Simulation summary

compound; symmetry; case; functional; DOS within ~0.2 eV of E_F [states/eV per atom]; degree of spin polarisation around E_F [%]; max. atomic spin moment m_s [Bohr magnetons]
Fe2PtNi3; P4/mmm; (110) surface, 5.4 Å film; GGA-PBEsol; 1.269; -47.07; 2.967